| Crystal | Symmetry | Case | Method | Remark | Result |
|---|---|---|---|---|---|
| magnesium indium aluminum fluoride (MgInAlF6) | P312 | (2-1-14) facet, terminated by MgInAlF6 over MgInAlF6 | r2SCAN | - | surface energy 0.31 J m-2 |
| ordered In0.5Ga1.5O3 | P-1 | silicon on the gallium site, site 2i at 0.11 0.17 0.71, in the growth that favours it most | r²SCAN with HSE06 band edges | - | formation energy with the Fermi level at midgap -1.15 eV |
| Sc2(HPO3)3 | P63/m | (10-11) surface, ending in H over O and ScPO2 | r2SCAN | - | out-of-plane displacement of outer hydrogen atoms (positive away from the slab centre) 0.02 Å |
| AgCuCdGeSe4 | I-4 | Li on Cd's site, in the growth that favours it most | r²SCAN+rVV10 with HSE06 band edges | - | formation energy with the Fermi level at midgap 0.35 eV |
| LiH2PO3 | Pna2_1 | (210) facet, terminated by LiH3O2 over O, from the bulk band edges | HSE06 | - | IP 8.63 eV |
| zinc-blende Si0.5Ge0.5 | - | defect pair of gallium on the silicon site and phosphorus on the silicon site, an ordered alloy | HSE06 | Ga_Si–P_Si(0) can rearrange into a lower defect; shallow levels aren't counted | equilibrium charge state over the whole gap 0 e |
| palladium oxide (PdO2) | Pnnm | (110) facet, terminated by O over O and 2 Pd, from the bulk band edges | r2SCAN | - | electron affinity (EA) 7.33 eV |
| intermetallic ZrAu3 | Pmmn | (010) facet, terminated by a half layer of ZrAu over 2 Au | r2SCAN | - | surface energy 1.40 J m-2 |
| intermetallic SrPt5 | P6/mmm | (10-11) facet, terminated by Pt over Pt and SrPt2 and, on the other side, terminated by Pt over SrPt2 | r2SCAN | - | average surface energy of the two slab faces 1.76 J m-2; mean direction-averaged surface stress (tensile positive) 1.5 N/m |
| YAlCO | P63mc | (11-20) surface, ending in YAlCO over YAlCO, from the bulk band edges | HSE06 | - | IP 3.92 eV |
| monoclinic AlNbO4 | C2/m | magnesium on the aluminum site, in the growth that favours it most | r²SCAN with HSE06 band edges | - | formation energy at the VBM for charge state +1 1.93 eV; formation energy at the VBM for charge state 0 2.59 eV; formation energy at the VBM for charge state -1 3.62 eV |
| intermetallic SrLaRh | R-3m | - | r²SCAN+rVV10 | - | ΔHf -0.39 eV per atom |
| hafnium molybdenum nitride (HfMoN2) | Pnma | single scandium impurity atom | r2SCAN | it replaces Hf; with a chemical potential of -2.92 eV for the replaced atom | heat of solution with respect to the pure elemental solute -3.71 eV |
| olivine-type Mg2SiS4 | - | silicon-on-magnesium antisite, site 4a at 0 0 0 | r²SCAN with HSE06 band edges | - | full width at half maximum of the emission band at room temperature for electron capture at charge +1 0.48 eV |
| AlNb4Te4Se4 | F-43m | (311) facet, terminated by Nb over Se, Se (out of TeSe2) and Nb, from the bulk band edges | r²SCAN+rVV10 | - | electron affinity (EA) 4.13 eV |
| Ti2InC MAX phase | - | (0001) facet, terminated by In over Ti and, on the other side, terminated by Ti over C | r2SCAN | - | average surface energy of the two slab faces 1.89 J m-2; mean direction-averaged surface stress (tensile positive) 2.0 N/m |